Calculated properties

Ni8InSn2(001) surface (space group Immm, No. 71), 16.4 Å film | r2SCAN | mean distance to the nearest neighbour 2.516 Å | distance between the film's outermost nuclei 14.70 Å | shortest distance between two atoms 2.479 Å
BaAgSbSe3(110) surface (space group P21/m, No. 11), 11.3 Å film | PBEsol | mean distance to the nearest neighbour 2.729 Å | distance between the film's outermost nuclei 10.48 Å | shortest distance between two atoms 2.545 Å
Mn (manganese) (space group R-3m, No. 166), (10-11)-oriented surface, 10.6 Å film | PBEsol (remark: doubtful) | mean distance to the nearest neighbour 2.399 Å | distance between the film's outermost nuclei 9.222 Å | shortest distance between two atoms 2.377 Å
Au5Ag6Sn(001) surface (space group Immm, No. 71), 12.3 Å film | r2SCAN | mean distance to the nearest neighbour 2.865 Å | distance between the film's outermost nuclei 10.39 Å | shortest distance between two atoms 2.826 Å
Ni7Al (space group I4/mmm), (100) surface, 8.7 Å film | r2SCAN | mean distance to the nearest neighbour 2.422 Å | distance between the film's outermost nuclei 7.068 Å | shortest distance between two atoms 2.388 Å
HfV6Sn6(10-11) surface (space group P6/mmm, No. 191), 12.4 Å film | r2SCAN | mean distance to the nearest neighbour 2.661 Å | distance between the film's outermost nuclei 11.42 Å | shortest distance between two atoms 2.358 Å
CrNi5(110) surface (space group P4/mmm, No. 123), 6.9 Å film | PBEsol (remark: doubtful) | mean distance to the nearest neighbour 2.388 Å | distance between the film's outermost nuclei 5.106 Å | shortest distance between two atoms 2.335 Å
Ti2FeAl3(10-10) surface (space group P63/mmc, No. 194), 13.1 Å film | PBEsol | mean distance to the nearest neighbour 2.571 Å | distance between the film's outermost nuclei 11.91 Å | shortest distance between two atoms 2.433 Å
NaHgSe (space group C2/m), (010) surface, 13.4 Å film | HSE06 | mean distance to the nearest neighbour 2.610 Å | distance between the film's outermost nuclei 10.76 Å | shortest distance between two atoms 2.466 Å
TiVO4, slab model of the (110) surface, about 14 Å thick ({112} on the underlying tetragonal axes), with Se for the outermost O | PBEsol | mean distance to the nearest neighbour 1.877 Å | height between the outermost atoms 14.83 Å | distance from a replaced site to the nearest atom of the rest of the film 2.252 Å
ScAgP2Se6 (space group P-31c, No. 163), two-dimensional structure, 3 layers | HSE06+D3 | mean distance to the nearest neighbour 2.308 Å
Ti6CSb2(101) surface (space group Fm-3m, No. 225), 14.3 Å film | PBEsol | mean distance to the nearest neighbour 2.266 Å | distance between the film's outermost nuclei 12.34 Å | shortest distance between two atoms 2.030 Å
Ir2Ni, (001) film, about 12 Å thick ({110} on the underlying cubic axes), with Pd for the outermost Ir | PBEsol | mean distance to the nearest neighbour 2.576 Å | height between the outermost atoms 10.35 Å | distance from a replaced site to the nearest atom of the rest of the film 2.571 Å
Hf3TiBi4 (space group Pmmn, No. 59), two-dimensional structure, 2 layers | r2SCAN+D3(BJ) | mean distance to the nearest neighbour 2.980 Å | height between the outermost atoms 12.44 Å | mean spacing of the layers 7.727 Å
CaZrP(100) surface (space group P4/nmm, No. 129), 10.3 Å film | r2SCAN | mean distance to the nearest neighbour 2.831 Å | distance between the film's outermost nuclei 8.509 Å | shortest distance between two atoms 2.658 Å
SrPt2GaAl (space group I-4m2), (100) surface, 6.3 Å film | r2SCAN | mean distance to the nearest neighbour 2.636 Å | distance between the film's outermost nuclei 4.135 Å | shortest distance between two atoms 2.458 Å